Calculated properties

Formula & Space group & Case & Theory & Remark & Result \\
\hline
beta-Si3N4 & P63/m & Al on Si's site next to interstitial O, charge 0, spin 1/2, about C1 symmetry, nucleus: Si with 4 N at 1.73 to 1.74 Å, 3.29 Å from the atom with the most spin & HSE & - & Voronoi atomic spin population ρ 0.006 electrons; spin-up minus spin-down s occupation in the atom's PAW sphere -0.002 electrons; net p-electron spin within the atom's projector augmented-wave sphere -0.003 electrons; d-orbital spin population in the atom's PAW sphere 0.005 electrons \\
diamond cubic Si & - & In$_{\mathrm{Si}}$–B$_{\mathrm{Si}}$ center, charge -1, spin 1/2, about C3v symmetry, nucleus: In with 1 B at 2.46 Å and 3 Si at 2.56 Å, part of the defect, 2.46 Å from the atom with the most spin & DD-PBE0 on HSE06 geometries & - & Voronoi atomic spin population ρ 0.096 electrons \\
quartz (SiO$_{2}$) & P3$_{2}$21 & Ga$_{\mathrm{Si}}$–B$_{\mathrm{Si}}$ center, charge -1, spin 1/2, about C1 symmetry, nucleus: Si with 4 O at 1.59 to 1.63 Å, 3.77 Å from the atom with the most spin & r2SCAN on HSE06 geometries & - & Voronoi atomic spin population ρ 0.000 electrons \\
monoclinic HfO$_{2}$ & - & V$_{\mathrm{O}}$–Mg$_{\mathrm{Hf}}$ center, charge +1, spin 1/2, on the O site with 3 Hf at a mean 2.08 Å, about C1 symmetry, nucleus: O with 3 Hf at 2.04 to 2.17 Å, 2.58 Å from the atom with the most spin & r2SCAN on HSE06 geometries & this charge is never the stable one & Voronoi atomic spin population ρ 0.089 electrons \\
4H-SiC & P6$_{3}$mc & Mn$_{\mathrm{Si}}$ defect, 4H polytype, charge -2, spin 5/2, on the hexagonal site of Si, about C3v symmetry, nucleus: Mn with 4 C at 2.06 to 2.07 Å, part of the defect and with the most spin & DD-PBE0 on HSE06 geometries & - & Voronoi atomic spin population ρ 4.238 electrons \\
Si$_{2}$N$_{2}$O & Cmc2$_{1}$ & V$_{\mathrm{Si}}$–V$_{\mathrm{O}}$ center, charge -1, spin 1/2, about C1 symmetry, nucleus: Si with 1 O at 1.63 Å and 3 N at 1.69 to 1.76 Å, 1.69 Å from the atom with the most spin & HSE & - & Voronoi atomic spin population ρ 0.007 electrons; spin-up minus spin-down s occupation in the atom's PAW sphere -0.004 electrons; net p-electron spin within the atom's projector augmented-wave sphere -0.005 electrons; d-orbital spin population in the atom's PAW sphere 0.010 electrons \\
zinc-blende GaP & F$\bar{4}$3m & V$_{\mathrm{P}}$–V$_{\mathrm{Ga}}$ center, charge +2, spin 1, about Cs symmetry, nucleus: P with 4 Ga at 2.36 to 2.37 Å, 3.89 Å from the atom with the most spin, mean of 2 alike & PBEsol on HSE06 geometries & - & Voronoi atomic spin population ρ 0.039 electrons \\
ordered Hf$_{0.5}$Zr$_{0.5}$O$_{2}$ & Pc & V$_{\mathrm{Hf}}$ defect, polar orthorhombic phase, Hf and Zr in alternate (001) planes, charge -1, spin 1/2, about C1 symmetry, nucleus: Hf with 7 O at 2.08 to 2.29 Å, 2.98 Å from the atom with the most spin & DD-PBE0 on HSE06 geometries & the state is in doubt & Voronoi atomic spin population ρ 0.008 electrons \\